Computed values

Within DFT (r2SCAN), MoCrMn (space group Imma) is found to have a mean imaginary dielectric constant ε₂ due to interband transitions at wavelengths of 800 to 2500 nm of 53.
Within DFT (r2SCAN), Ir₃Pd (space group No. 139) is found to have a mean imaginary dielectric constant ε₂ due to interband transitions at wavelengths of 800 to 2500 nm of 106.
Within DFT (r2SCAN), InIr₂Zr₂ (space group No. 127) is found to have a mean imaginary dielectric constant ε₂ due to interband transitions at wavelengths of 800 to 2500 nm of 45.
Within DFT (r2SCAN), GaPt₂Sc₂ (space group No. 71) is found to have a mean imaginary dielectric constant ε₂ due to interband transitions at wavelengths of 800 to 2500 nm of 25.
Ga₃Ge₂IrLa₃ (space group No. 189) was studied in DFT (r2SCAN), where its mean imaginary dielectric constant ε₂ due to interband transitions at wavelengths of 800 to 2500 nm equals 18.
Cu₅Pd₆S (space group No. 71) was studied in DFT (r2SCAN), where its mean imaginary dielectric constant ε₂ due to interband transitions at wavelengths of 800 to 2500 nm equals 47.
Within DFT (r2SCAN), Ag₂Pd₁₅Y₂ (space group No. 166) is found to have a mean imaginary dielectric constant ε₂ due to interband transitions at wavelengths of 800 to 2500 nm of 44.
Ag₂BaSn₂ (space group No. 12) was studied in DFT (r2SCAN), where its mean imaginary dielectric constant ε₂ due to interband transitions at wavelengths of 800 to 2500 nm equals 10.
Al₃RuY₂ (space group No. 194) was studied in DFT (r2SCAN), where its mean imaginary dielectric constant ε₂ due to interband transitions at wavelengths of 800 to 2500 nm equals 35.
Within DFT (r2SCAN), vanadium-gallium (space group No. 123) is found to have a mean imaginary dielectric constant ε₂ due to interband transitions at wavelengths of 800 to 2500 nm of 38.
Within DFT (r2SCAN), CoNiSb₄ (space group No. 10) is found to have a mean imaginary dielectric constant ε₂ due to interband transitions at wavelengths of 800 to 2500 nm of 20.
Within DFT (r2SCAN), Ti5FeCo4 (space group P4/mmm) is found to have a mean imaginary dielectric constant ε₂ due to interband transitions at wavelengths of 800 to 2500 nm of 16.